| Compound | Space group | System | Theory | Result |
|---|---|---|---|---|
| Cd2InSn | P4/mmm | - | r2SCAN | shear modulus 7 GPa; tensile modulus 19 GPa |
| TiV2O4 | No. 227 | gap: HSE06, wavelength: 589, thickness: 30 | r2SCAN+U with independent particles and HSE06's gap, at 589 nm | real part of the refractive index at 589 nm (provided the direct gap exceeds the photon energy) 2.99; birefringence at 589 nm (if below the direct band gap) 0.122 |
| Be3WN4 | P-43m | - | HSE06 | calculated bandgap energy 4.5 eV |
| alpha-quartz GeO2 | P3121 | (0001) surface | r2SCAN | ionization potential (IP) 8.7 eV |